{"compound": "tetragonal Ba2UMnS2O4", "space_group": "I4/mmm, tetragonal", "method": "optB88-vdW+U", "remark": "doubtful: it includes the strain energy of another functional's geometry", "E_mix (ref. Ba2UMnO6 and Ba2UMnS6, both Fm-3m) [meV/atom]": 23.15}
{"compound": "Ba2UMnS4O2", "space_group": "I4/mmm", "method": "DFT (r2SCAN)", "remark": "doubtful: the cell and its end members may not have kept one structure", "E_mix (ref. Ba2UMnO6 and Ba2UMnS6, both Fm-3m) [meV/atom]": -68.57}